Calculated properties

HSE06 hybrid DFT run on Ba2ZrS2Te2 (I4/mmm), -1.5% uniaxial strain along [001] finished: avg. transverse strain εT = 0.199 %
r2SCAN meta-GGA run on Ni7PtSn8 (P-3m1), -0.75% uniaxial strain along [1-100] finished: avg. transverse strain εT = 0.258 %
r2SCAN meta-GGA run on TaMoN (P4/nmm), [001] axis strained uniaxially by -1% finished: avg. transverse strain εT = 0.241 %
r2SCAN meta-GGA run on Ti5Al11 (P4mm), +3.6% uniaxial strain along [110] finished: avg. transverse strain εT = -0.662 %
DFT (PBEsol) run on Na4HgP2 (R-3m), [0001] axis strained uniaxially by -0.75% finished: avg. transverse strain εT = 0.139 %
r2SCAN+D3(BJ) run on NbMo2S3Se3 (P3m1), -1% uniaxial strain along [1-100] finished: avg. transverse strain εT = 0.237 %
r2SCAN+D3(BJ) run on SnPt2S2Se4 (P3m1), [0001] axis strained uniaxially by -0.75% finished: avg. transverse strain εT = 0.081 %
r2SCAN meta-GGA run on Ga4NP3 (P3m1), [1-100] axis strained uniaxially by +2% finished: avg. transverse strain εT = -0.485 %
DFT (PBEsol) run on CoPtPdNi5 (P4/mmm), [110] axis strained uniaxially by -0.5% finished: avg. transverse strain εT = 0.168 %
HSE06 hybrid DFT run on chalcopyrite CdSiAs2 (I-42d), -1% uniaxial strain along [001] finished: avg. transverse strain εT = 0.353 %
r2SCAN meta-GGA run on ZrPd5Ga (P4/mmm), [001] axis strained uniaxially by +1% finished: avg. transverse strain εT = -0.381 %
r2SCAN meta-GGA run on Ti2Co5NiAl4 (I4/mmm), [001] axis strained uniaxially by +1.5% finished: avg. transverse strain εT = -0.589 %
r2SCAN meta-GGA run on hexagonal WSi2 (P6222), -1.6% uniaxial strain along [1-100] finished: avg. transverse strain εT = 0.313 %
r2SCAN meta-GGA run on YSc2S3 (P-3m1), [11-20] axis strained uniaxially by -1% finished: avg. transverse strain εT = 0.332 %
DFT (PBEsol) run on Ni3In2Se2 (R-3m), -0.5% uniaxial strain along [1-100] finished: avg. transverse strain εT = 0.170 %
HSE06 hybrid DFT run on MgGa2SSe3 (P1), [001] axis strained uniaxially by +2% finished: avg. transverse strain εT = -0.607 %
r2SCAN meta-GGA run on In3AsSb2 (P-3m1), +0.8% uniaxial strain along [0001] finished: avg. transverse strain εT = -0.267 %
r2SCAN meta-GGA run on Zr2Ta3Cr (R-3m), [1-100] axis strained uniaxially by +2.4% finished: avg. transverse strain εT = -0.771 %
r2SCAN meta-GGA run on Ti4Ir2Co4NiPtAl4 (I-42m), [001] axis strained uniaxially by +1% finished: avg. transverse strain εT = -0.335 %
rev-vdW-DF2 run on Cr2PdTe6 (P-31m), [11-20] axis strained uniaxially by +1% finished: avg. transverse strain εT = -0.390 %
HSE06+D3 run on CdI2-type hafnium(IV) selenide, [1-100] axis strained uniaxially by +1.5% finished: avg. transverse strain εT = -0.218 %
r2SCAN meta-GGA run on Hf3CoNi2Si3 (P3m1), +1.5% uniaxial strain along [0001] finished: avg. transverse strain εT = -0.464 %
r2SCAN meta-GGA run on InGa4AlN6 (P3), [0001] axis strained uniaxially by -1% finished: avg. transverse strain εT = 0.218 %
r2SCAN meta-GGA run on MgScTi4Ni6 (I4/mmm), [110] axis strained uniaxially by -1.6% finished: avg. transverse strain εT = 0.597 %
r2SCAN meta-GGA run on HfTiP (P-62m), [11-20] axis strained uniaxially by -0.5% finished: avg. transverse strain εT = 0.134 %
r2SCAN meta-GGA run on SrCd2As2 (P-3m1), [0001] axis strained uniaxially by +0.8% finished: avg. transverse strain εT = -0.161 %
DFT (PBEsol) run on NaMgSb (P4/nmm), [110] axis strained uniaxially by +2% finished: avg. transverse strain εT = -0.592 %
DFT (PBEsol) run on TiCoGe (P-62m), [0001] axis strained uniaxially by -0.8% finished: avg. transverse strain εT = 0.310 %
r2SCAN meta-GGA run on HfTi3C3Si (R3m), +0.5% uniaxial strain along [0001] finished: avg. transverse strain εT = -0.095 %
r2SCAN meta-GGA run on NbSn (I4/mmm), -0.8% uniaxial strain along [001] finished: avg. transverse strain εT = 0.182 %
r2SCAN+D3(BJ) run on ZrTaS2Te2 (P3m1), [1-100] axis strained uniaxially by -2.4% finished: avg. transverse strain εT = 0.538 %
r2SCAN meta-GGA run on Sc2InS (R-3m), [1-100] axis strained uniaxially by -1.5% finished: avg. transverse strain εT = 0.418 %